First-principles data

niobium disilicide (P6₂22, no. 180), point defect Oᵢ, minimum-energy position, CN = 2 (O–Si), via dissociation of H₂O into dissolved O and free H₂ / r2SCAN (remark: not checked against measurements) / dissolution energy neglecting zero-point vibrations 2.08 eV / zero-point-corrected energy of solution ΔE_sol 1.87 eV
ZrC (Fm-3m), Ge on C's site / r2SCAN (remark: not checked against measurements) / solution energy of Ge relative to bulk Ge and diamond 2.81 eV